Computed values

formula	symmetry	system	method	remark	result	experiment
an adatom of In on free-standing monolayer 1T-ZrS2	-	-	r2SCAN+rVV10 + spin-orbit coupling	such values missed their lab check	transition level ε(+1/+2) measured from the VBM -0.47 eV; transition level ε(+1/+2) measured down from the CBM 1.97 eV; charge-state transition energy E(+2/+1) on the absolute vacuum scale -7.23 eV	-
tetragonal ordered In₀.₅Al₀.₅P	P-4m2, no. 115	point defect Pb_In	DD-RSH-CAM	spin-orbit coupling matters here, and is left out; this method missed its lab check	transition level ε(0/+1) measured from the VBM 1.63 eV; transition level ε(0/+1) measured down from the CBM 0.75 eV; transition level ε(−1/0) measured from the VBM 1.96 eV; transition level ε(−1/0) measured down from the CBM 0.41 eV	-
zincite (ZnO)	-	technetium-on-zinc substitution, N↑ − N↓ equivalent to 3 μB at q = +2 and 4 μB at q = +1, higher-lying local minimum at q = +2	HSE06 hybrid DFT	-	transition level ε(+1/+2) measured from the VBM 1.91 eV; transition level ε(+1/+2) measured down from the CBM 0.63 eV	-
Al₅Y₃O₁₂ garnet	-	point defect Ce_Y	DD-RSH-CAM	less sure for a partly filled d or f shell; the host's gap may be too wide; not checked against measurements	transition level ε(0/+1) measured from the VBM 4.20 eV; transition level ε(0/+1) measured down from the CBM 3.88 eV	Al5Y3O12 (garnet, Ia-3d): defect level above the valence band 2.4 eV (for Ce, deep donor (0/+), Ce3+/Ce4+, Y site, photoconductivity onset), defect level above the valence band 2.4 eV (for Ce, deep donor (0/+), Ce3+/Ce4+, on Y site, photoconductivity onset)